Calculated properties

orthorhombic RuW4MoTa6 [Imm2, #44] by HISS => volume 16.4 Å³/atom
rhombohedral TaYMg2O6 [R3, #146] by r2SCAN => volume 11.6 Å³/atom
Ag2HfTeO6 [Fm-3m] by r2SCAN => electron effective mass 0.32 m_e
wurtzite InAs [P63mc] by WC => lowest optical phonon at the zone centre (negative if imaginary) 37.49 cm⁻¹
orthorhombic AlScAgLiSe4 [Aem2, #39] by HSE06 => density 4.071 g/cm³, mean distance to the nearest neighbour 2.441 Å, lattice constant a 8.452 Å, lattice constant b 8.171 Å, lattice constant c 11.87 Å
tetragonal TlLi2AsS4 [I-42m, #121] by SCAN (remark: doubtful) => hole mass (harmonic mean over directions) 0.546 m_e
tetragonal silicon dioxide [I41/amd, #141] by LDA => calculated band gap 6.49 eV [expt.: SiO2 (amorphous): band gap 8.9 eV (approximate)]
trigonal CGe13Si2 [P3m1, #156], -1% biaxial strain in the (0001) plane by r2SCAN => volume 20.8 Å³/atom